{"compound": "cubic MnRh2Sc", "space_group": "Fm-3m, no. 225", "system": "(110) slab, 4.4 Å thick film", "method": "DFT (r2SCAN)", "remark": "doubtful", "spin polarization near the Fermi level [%]": 25.58}
{"compound": "trigonal Co9MoTa2", "space_group": "P-3m1, no. 164", "system": "(0001) slab, 6.2 Å thick film", "method": "DFT (r2SCAN)", "surface energy [J/m^2]": 2.60}
{"compound": "ThCr2Si2-type BaRu2As2", "space_group": "I4/mmm", "system": "(101) surface, 7.8 Å film", "method": "DFT (PBEsol)", "surface energy [J/m^2]": 1.43}
{"compound": "trigonal AuNiPdSn2", "space_group": "P3m1, no. 156", "system": "Sb-for-Sn substitution (next to 3 Ni and 3 Pd), 1 out of 12", "method": "DFT (r2SCAN)", "unit-cell parameter a [Å]": 4.382, "c-axis length [Å]": 10.98, "average distance from the impurity site to the 6 nearest atoms [Å]": 2.620, "relative change in mean atomic volume [%]": 0.226}
{"compound": "tetragonal iron trialuminide", "space_group": "P4_2/mnm, no. 136", "system": "(001) slab, 12.6 Å thick film", "method": "HSEsol", "calculated minimum direct band gap [eV]": 0.617}
{"compound": "NiAlNO", "space_group": "P4/nmm", "system": "(100) surface, 7.1 Å film", "method": "hybrid DFT (HSE06)", "remark": "doubtful: it includes the strain energy of another functional's geometry", "surface energy [J/m^2]": 0.81}
{"compound": "rhombohedral NiRhSi4", "space_group": "R-3m, no. 166", "system": "(11-20) slab, 3.9 Å thick film", "method": "DFT (PBEsol)", "WF [eV]": 4.66}
{"compound": "trigonal Fe3La2", "space_group": "P-3m1, no. 164", "system": "(10-10) slab, 10.5 Å thick film", "method": "DFT (PBEsol)", "net spin moment [Bohr magnetons per atom]": 0.81}
{"compound": "orthorhombic ordered YAs0.25Sb0.75", "space_group": "Cmmm, no. 65", "system": "Si-for-As substitution, 1 out of 4", "method": "DFT (r2SCAN)", "density of states within about 0.4 eV of the Fermi energy [states/eV per atom]": 0.174}
{"compound": "A15 PdV3", "system": "Ni-for-vanadium substitution, 1 out of 24", "method": "r2SCAN+SOC", "density of states within about 0.4 eV of the Fermi energy [states/eV per atom]": 1.203}
{"compound": "monoclinic AlBiTe3", "space_group": "P2_1/m, no. 11", "system": "(010) slab, 16.6 Å thick film", "method": "DFT-LDA", "calculated band-gap energy [eV]": 0.91}
{"compound": "monoclinic AuNaSe2", "space_group": "P2_1/c, no. 14", "system": "(010) slab, 16.7 Å thick film", "method": "vdW-DF-cx", "remark": "doubtful: the gap is so narrow that the bands may be crossed or inverted", "calculated band-gap energy [eV]": 0.13}
{"compound": "cubic IrRh3", "space_group": "Pm-3m, no. 221", "system": "(111) slab, 10.9 Å thick film", "method": "DFT-LDA", "density of states within about 0.2 eV of the Fermi energy [states/eV per atom]": 1.486}
{"compound": "monoclinic I3InSn", "space_group": "C2/m, no. 12", "system": "(110) slab, 8.6 Å thick film", "method": "DFT (PBEsol)", "calculated band-gap energy [eV]": 1.82}
{"compound": "Mo2NbSe4Te2", "system": "Cr-for-Mo substitution (next to 6 Se) in a sheet, 1 out of 6", "method": "hybrid DFT (HSE06)", "remark": "doubtful: the cells may differ in a second way, such as a distortion that only some of them made, so their differences needn't come from the stated change", "WF [eV]": 5.41}
{"compound": "rhombohedral ClHYZr", "space_group": "R3m, no. 160", "system": "(11-20) slab, 7.0 Å thick film", "method": "DFT (PBEsol)", "surface energy [J/m^2]": 0.76}
{"compound": "hexagonal Al3PdZr2", "space_group": "P6_3/mmc, no. 194", "system": "(10-10) slab, 13.9 Å thick film", "method": "DFT (PBEsol)", "WF [eV]": 3.79}
{"compound": "cubic AlCo3", "space_group": "Fm-3m, no. 225", "method": "hybrid DFT (HSE06)", "calculated band-gap energy [eV]": 0.00}
{"compound": "orthorhombic Cr2V3W3", "space_group": "Fmmm, no. 69", "method": "MACE-MPA-0 (machine-learned potential)", "heat of formation [eV per atom]": -0.02}
{"compound": "rhombohedral dilanthanum trisulfide", "space_group": "R-3c, no. 167", "method": "rSCAN", "calculated band-gap energy [eV]": 3.05, "experimental value": "La2S3 (phase not stated): band gap = 2.8 eV"}
{"compound": "orthorhombic AlMn5", "space_group": "Cmmm, no. 65", "system": "(100) slab, 5.8 Å thick film", "method": "DFT (PBEsol)", "remark": "doubtful", "nearest-neighbor distance averaged over all atoms [Å]": 2.369, "z_max − z_min of the slab's atomic positions [Å]": 4.513, "shortest nearest-neighbor distance [Å]": 2.288}
{"compound": "tetragonal BCo6Hf2", "space_group": "P4/mmm, no. 123", "method": "DFT (PBEsol)", "density of states within about 0.4 eV of the Fermi energy [states/eV per atom]": 0.906, "spin polarization near the Fermi level [%]": -37.36, "largest single-site spin moment (m_max) [Bohr magnetons]": 0.650}
{"compound": "CuBiO2", "space_group": "C2/m", "system": "(010) surface, 5.4 Å film", "method": "AM05", "EA [eV]": 3.24}
{"compound": "TiRh4Zn2Ge", "space_group": "P4/mmm", "system": "Pb substituting for Ge, 1 in 4", "method": "HISS", "density of states within about 0.4 eV of the Fermi energy [states/eV per atom]": 0.228}